Cs2MgMnF6 (No. 160) by r²SCAN+U -> density 4.59 g/cm³, energy above competing phases -1 meV/atom
WCo2Ni (No. 40) by r2SCAN -> density 12.97 g/cm³, energy above competing phases 65 meV/atom, cohesive energy 5.48 eV/atom, states at Fermi level 0.48 per eV per atom
MnZrF6 (manganese hexafluorozirconate) (No. 148) by r²SCAN+U -> density 3.28 g/cm³, energy above competing phases 16 meV/atom; vs experiment: density = 3.18 g/cm³ (hexagonal, LiSbF6 type, X-ray density)
K3SbS4 (potassium thioantimonate) (No. 217) by r2SCAN -> density 2.62 g/cm³, energy above competing phases 7 meV/atom, cohesive energy 3.18 eV/atom
Cd4ZnFe2O7 (C2/m) by r²SCAN+U -> density 7.40 g/cm³, energy above competing phases 82 meV/atom
RbCaGaF6 (F-43m) by PBE -> density 3.43 g/cm³, energy above competing phases 15 meV/atom, cohesive energy 4.48 eV/atom
Sr11Cu2S7 (No. 160), spin-unpolarized by r2SCAN -> density 3.50 g/cm³, cohesive energy 4.13 eV/atom, states at Fermi level 0.264 per eV per atom
Pb3SiO5 (No. 1) by r²SCAN+rVV10 -> density 8.44 g/cm³, energy above competing phases 2 meV/atom, cohesive energy 5.06 eV/atom
FeIrCl6 (No. 162) by r²SCAN+U+rVV10 -> density 4.06 g/cm³, energy above competing phases 44 meV/atom
Pt3Pb2S2 (No. 166) by r2SCAN -> density 11.54 g/cm³, states at Fermi level 0.098 per eV per atom
pseudo-hollandite TlCr5Se8 by r2SCAN -> density 5.98 g/cm³, energy above competing phases -8 meV/atom, cohesive energy 3.66 eV/atom
MnPtGe (No. 194) by r2SCAN -> density 11.48 g/cm³, energy above competing phases 65 meV/atom, cohesive energy 4.70 eV/atom, states at Fermi level 0.38 per eV per atom